Crystal & Space group & Theory & Density ρ [g/cm^3] \\
\hline
SrLa$_{3}$Mn$_{3}$CrO$_{12}$ & R3 & r2SCAN+U & 6.46 \\